{"formula": "gas-phase dissociative ionization e⁻ + TeEtCl → TeCl + C2H5⁺ + 2 e⁻", "xc": "B2GP-PLYP-D3(BJ)//ωB97X-D3(BJ)", "remark": "not checked against measurements", "thermochemical threshold Eth(0 K) [eV]": 10.24}
{"formula": "Cu2O(100) slab with 5.6 bridge-bonded OH per nm² (native Cu oxide model)", "case": "reaction O-H* + Zr(NMe2)4 → O-Zr(NMe2)3* + HNMe2 (Zr(NMe2)4 = tetrakis(dimethylamido)zirconium), 1.43 nm² surface unit cell, gas-phase pressure of 10 Pa", "xc": "transition-state theory on optB88-vdW//r2SCAN+rVV10", "remark": "r2SCAN+rVV10 missed its lab check on sticking probabilities; a higher saddle may lie on the way; an upper limit; includes a rearrangement of the surface; no saddle was found", "lg(r_net / s⁻¹) per site, competing pathways excluded, T = 150 °C": 4.2, "lg(r_net / s⁻¹) per site, competing pathways excluded, T = 250 °C": 4.1, "lg(r_net / s⁻¹) per site, competing pathways excluded, T = 350 °C": 4.1, "lg(r_net / s⁻¹) per site, competing pathways excluded, T = 450 °C": 4.1}
{"formula": "single O2 molecule in an interstitial position in amorphous 1:1 In-Zn oxide", "case": "at a site beside a void where it rests at charge 0 as a triplet O2 molecule, with O bonded to In at 2.39 Å, and O bonded to In at 2.64 Å", "xc": "HSE06 (relaxed in HSE06)", "remark": "a learned potential made the glass; not checked against measurements, and a related check on crystals missed; one site in one model", "effective correlation energy U_eff [eV]": 0.22}
{"formula": "(001) Ni2Si surface", "sg": "Pnma, No. 62", "case": "outer planes as cut: Si/Ni/Ni/Si at depths of 0.0/0.6/1.3/1.9 Å, axes: 5.0 × 3.7 × 7.0 Å", "xc": "optB88-vdW//rev-vdW-DF2", "remark": "not checked against measurements", "surface energy σ (at mid-range chemical potentials) [J m⁻²]": 2.12}
{"formula": "Cu2TiP", "sg": "I4_1/amd, No. 141", "case": "r2SCAN-relaxed structure", "xc": "r2SCAN + Boltzmann transport with a constant relaxation time", "remark": "this method missed its lab check on Hall coefficients for a constant mean free path; the mean Hall coefficient's sign depends on the scattering that is assumed", "normal Hall coefficient at 295 K (low field along a, negative for n-type conduction) [×10⁻¹⁰ m³/C]": 1.24, "low-field ordinary RH (295 K, H ∥ c) [×10⁻¹⁰ m³/C]": -0.456, "direction-averaged ordinary low-field Hall coefficient RH at 295 K (negative for electrons) [×10⁻¹⁰ m³/C]": 0.671}
{"formula": "h-BN-like AlN with 16.7% Gd substitution on the cation sublattice, layers constrained to be planar", "case": "epitaxial constraint: wurtzite-phase (0001), biaxial strain -3%, single quasirandom configuration, Al40Gd8N48", "xc": "r²SCAN", "remark": "not checked against measurements", "a lattice parameter [Å]": 3.135, "c lattice parameter [Å]": 5.792}
{"formula": "Ga-site Fe with added H close to the a-Al2O3/a-InGaZnO4 interface", "case": "in the amorphous InGaZnO4, 2.3 Å away from interface 1", "xc": "HSE", "remark": "one site in one model; includes a wider rearrangement of the stack; not checked against measurements", "Eb(H) referenced to H interstitial 4.7 Å inside a-InGaZnO4, bound > 0, EF = EV of a-InGaZnO4 [eV]": -0.32, "EB, positive when bound, relative to interstitial H 4.7 Å deep in amorphous InGaZnO4, EF at the centre of the amorphous InGaZnO4 gap [eV]": 0.28, "H binding energy relative to interstitial H 4.7 Å into a-InGaZnO4, positive if bound, EF at the CBM of a-InGaZnO4 [eV]": 0.28}
{"formula": "H absorbed interstitially below the stepped Mo(321) surface", "case": "least strongly bound atom of the H adlayer (14.4 nm⁻², 8 per cell), lowest-energy site at a depth of up to 2.15 Å, other adatoms remaining on the surface", "xc": "rev-vdW-DF2", "lowest of the three H normal-mode frequencies in a rigid host [cm⁻¹]": 784, "intermediate frequency among the three frozen-host vibrational modes of the hydrogen atom [cm⁻¹]": 1364, "highest of three vibrational eigenfrequencies with only the H atom free to move [cm⁻¹]": 1766}